Simulation summary

r²SCAN predicts that Mg₂AgAu₅ (No. 139) has a resistivity × MFP, worst axis of 10.7 ×10⁻¹⁶ Ω m².

r2SCAN+U+rVV10 gives Na₃Li₃MnBr₈ (No. 166) a main component V_zz of the EFG tensor at Na of -0.22 ×10²¹ V/m², a sodium electric field gradient (EFG) asymmetry parameter of 0.11, a magnitude of the Na quadrupole coupling constant of 0.544 MHz, a max. NQR freq. (Na) of 0.272 MHz, a main component V_zz of the EFG tensor at Li of 0.00 ×10²¹ V/m² and a main component V_zz of the EFG tensor at Mn of 0.42 ×10²¹ V/m².